Calculated properties

compound & symmetry & theory & volume [Å³/atom] \\
\hline
In3Ga2P3Sb2 & F222, no. 22 & GAM & 28.3 \\
KZrO3 & C2/m & r²SCAN & 14.5 \\